compound & case & method & remark & result \\
\hline
a shorted capacitor of tetragonal (P42/nmc) HfO2 (100) between Rh(110) electrodes & 8 cation planes thick, clamped to the polar phase's lattice, pseudocubic indices, fourfold axis in the plane along the polar phase's long axis, fcc Rh strained to fit the film, abrupt single-domain model & TASK on r2SCAN+rVV10 geometries & not checked against measurements & strength of the electric field in the film perpendicular to its plane 1.0 MV/cm \\
gallium nitride & zinc-zinc pair (Zn_{Ga}–Zn_{Ga}), charge 0, spin 1, about Cs symmetry, nucleus: Zn with 4 N at 1.99 to 2.06 Å, part of the defect, 2.06 Å from the atom with the most spin, mean of 2 alike & hybrid DFT (HSE06) & probably depends on the cell's size; the isotropic part lacks core polarization & ⁶⁷Zn principal hyperfine coupling constant (smallest in magnitude) -22.5 MHz; intermediate-magnitude principal value of the ⁶⁷Zn hyperfine tensor -29.1 MHz; ⁶⁷Zn principal hyperfine coupling constant (largest in magnitude) -33.1 MHz \\